At the optB88-vdW//rev-vdW-DF2 level, the splitting of surface-bound SiBr2N(CH3)2 into surface-bound N(CH3)2 and SiBr2 on the Si-terminated (210) face of HfSi (b shortest, a longest) (remark: not checked against measurements; a bond is so stretched that an adsorbate may be little more than its pieces) shows a reaction energy (each species adsorbed separately) of -0.08 eV.
According to rev-vdW-DF2, SiCl2F(ads) → SiClF(ads) + Cl(ads) on C54-TiSi2(131) (Si/Ti termination, a < b < c) (remark: not checked against measurements) has a reaction energy (each species adsorbed separately) of -0.74 eV.
According to optB88-vdW//rev-vdW-DF2, the reaction Cu(cyclo[CH2CH2CHCHCH2CHCHCH])* → Cu* + cyclo[CH2CH2CHCHCH2CHCHCH]* on Al/Cu-terminated η2-CuAl(001) (axes b < c < a) (remark: this method puts whole depositions too far uphill) has a reaction energy (each species adsorbed separately) of -0.20 eV.
According to r2SCAN+rVV10//rev-vdW-DF2, the surface reaction cyclo[CH(O)CHCHCHCH](ads) → cyclo[CCHCH(O)CHCH](ads) + H(ads) on Ir(100) (remark: not checked against measurements) has a reaction energy (each species adsorbed separately) of 0.24 eV.
According to r2SCAN+rVV10//rev-vdW-DF2, the reaction TaNI4* → TaNI3* + I* on N-terminated ε-TaN(10-11) (remark: this method puts whole depositions too far uphill) has a reaction energy (each species adsorbed separately) of -1.51 eV.
According to RPBE//rev-vdW-DF2, the reaction CH3C(O)CHC(CH2)O* → CH3CCHC(CH2)O* + O* on Al/Cu-terminated θ-CuAl2(101) (remark: not checked against measurements) has a reaction energy (each species adsorbed separately) of -0.52 eV.
At the r2SCAN+rVV10 level, the reaction Si-C + HBr → Si-Br + H-C of one molecule with one Si-C bond in OSG (SiCOH) with a Si-CH2-Si to Si-O-Si ratio of 1:3 (Si32C16O48H32 cell) (one representative site, d(Si–C) = 1.84 Å, attacked Si bound to 3 O + 1 C, leaving C to 2 H + 2 Si, ∠Si–C–X = 110°, 110°, 110°) (remark: this method missed its lab check on reaction energies; the glass is a bond-switching model) shows a reaction energy (from the free gas and the empty glass, negative if favourable) of 0.40 eV.
According to r2SCAN+rVV10//rev-vdW-DF2, CHCCHCC(ads) → CHCC(ads) + CHC(ads) on NiAl(100) with Al termination (remark: not checked against measurements) has a reaction energy (each species adsorbed separately) of -0.12 eV.